| Compound | Case | Method | Remark | Isotropic C-13 hyperfine coupling of the atom with the largest spin density, charge state 0 [MHz] |
|---|---|---|---|---|
| near-interface C dangling bond with three Si back-bonds at nitrided SiO2 on polar-face 4H-SiC | 1.0 Å into the 4H-SiC from interface 2, the C face, (000-1), of 4H-SiC against nitrided SiO2 | HSE06 | one site in one model; this method missed its lab check | 108.4 |